Calculated properties

TiPdGe (space group P31m) | rev-vdW-DF2 (remark: doubtful: the average over energy may be far from the value at the Fermi level itself, and can even change the other way) | near-Fermi-level density of states (DOS, window half-width ≈ 0.4 eV) 0.652 states/eV per atom
Fe3Co3PdNi9 (space group Pm), Au substituting for Co (next to 1 Co, 2 Fe, 7 Ni and 2 Pd), 1 in 6 | r²SCAN | near-Fermi-level density of states (DOS, window half-width ≈ 0.4 eV) 0.782 states/eV per atom | spin polarization ratio near the Fermi energy -66.02 % | M_tot per cell 40.35 Bohr magnetons | maximum atom-resolved spin moment 3.146 Bohr magnetons
MoNi7 (space group Fm-3m), neutral Ni-on-Mo antisite, 32-atom cell | r²SCAN | near-Fermi-level density of states (DOS, window half-width ≈ 0.4 eV) 1.161 states/eV per atom | spin polarization ratio near the Fermi energy -52.24 % | M_tot per cell 12.62 Bohr magnetons | maximum atom-resolved spin moment 0.949 Bohr magnetons
GaAl3N2As2 (space group P3m1), Ge_As defect (next to 4 Al), substituted fraction x = 1/8 | r²SCAN | near-Fermi-level density of states (DOS, window half-width ≈ 0.4 eV) 0.119 states/eV per atom
Ta3AlC2 (space group P63/mmc), Pt substituting for Al, 1 in 8 | PBEsol | near-Fermi-level density of states (DOS, window half-width ≈ 0.4 eV) 0.334 states/eV per atom
TiTaC2 (space group P4mm), Nb_Ta defect (site 1 of 3), substituted fraction x = 1/12 | HSE06 | near-Fermi-level density of states (DOS, window half-width ≈ 0.4 eV) 0.220 states/eV per atom
Mg3TiRh4 (space group P4/mmm), neutral Va_Mg defect (site 1 of 3), 32-atom supercell | HSE06 | near-Fermi-level density of states (DOS, window half-width ≈ 0.4 eV) 0.367 states/eV per atom
C15 ZrIr2 | mBEEF | near-Fermi-level density of states (DOS, window half-width ≈ 0.4 eV) 0.891 states/eV per atom